First-principles data

When cubic ordered Ta0.75Nb0.25C [#221] is calculated with DFT-PBE, the heat of formation is -0.64 eV per atom. When orthorhombic BaSnZr2O6 [#25] is calculated with DFT-PBEsol (remark: doubtful: it includes the strain energy of another functional's geometry), the heat of formation is -2.93 eV per atom.